DFT results

WMoSSe3 [C2/m] by r2SCAN+D3(BJ) -> volume 20 A^3/atom